First-principles data

crystal  space group  case  method  remark  result
Cl<sub>6</sub>InKZn  P312, trigonal  -  hybrid DFT (HSE06)  -  calculated E<sub>gap</sub> 5.22 eV
AlIn<sub>5</sub>N<sub>4</sub>P<sub>2</sub>  P3m1, trigonal  uniaxially strained by -2% along [11-20]  DFT (r2SCAN)  -  calculated E<sub>gap</sub> 0.00 eV
Bi<sub>2</sub>S<sub>4</sub>Sc  R-3m, rhombohedral  in the unit cell of ScBi<sub>2</sub>Se<sub>4</sub>  BEEF-vdW  doubtful: a control may not isolate what it is meant to, or may not be quite as described  electronic density of states near the Fermi level (within about 0.2 eV) 0.770 states/eV per atom
CdO<sub>6</sub>SnZn<sub>3</sub>  R3m, rhombohedral  shear strain of +2.25% between the [1-100] and [0001] directions  DFT-PBEsol  -  strain energy per atom 0.628 meV atom⁻¹; τ 0.715 GPa